ωB97M-V without VV10//ωB97X-D3(BJ) predicts that gaseous Co(O)H (name: hydridooxocobalt) (remark: not checked against measurements) has a mean static electronic polarizability volume α′ of 5.06 Å^3.
optB88-vdW//r2SCAN+rVV10 predicts that the reaction C5HF6O2* + H2O → Hhfac + OH* at a full inhibitor layer of hexafluoroacetylacetone (enol) (bound by Hhfac → C5HO2F6* + ½ H2; 2.5 per nm²) on bare Ru(0001) surface (1.57 nm² periodic slab model) (remark: r2SCAN+rVV10 missed its lab check on layers' densities and losses) has a ΔE_TS (vs. separated reactants) of -0.02 eV, a ΔE, separated reactants → adsorbed products of -0.02 eV, a reaction energy including product desorption, relative to the separated reactants of 1.14 eV and an energy cost of desorbing the volatile by-product of 1.16 eV.
rev-vdW-DF2//r2SCAN+rVV10 gives the reaction NH3(g) → NH2* + H* (dissociative adsorption; NH2 goes to the Si atom and H to the C atom) at two bonded surface atoms (bare Si and bare C) on otherwise H-saturated 4H-SiC(11-20) (1.07 nm² simulation cell) (remark: r2SCAN+rVV10 missed its lab check on barriers) an E_a from the adsorbed state of 0.49 eV, a relative energy of the transition state (zero = separated reactants) of -0.88 eV and a reverse activation barrier E_a(rev) of 2.35 eV.
PBEsol on r2SCAN+rVV10 geometries predicts that a substrate-free ZrO₂ film 8 cation layers thick, cut parallel to the (110) plane of the monoclinic P21/c crystal (3 H₂O adsorbed on each surface per 39 Å² cell) (remark: not checked against measurements; sensitive to the arrangement of H) has a magnitude of the vacuum-level offset between the two faces of 0.01 eV.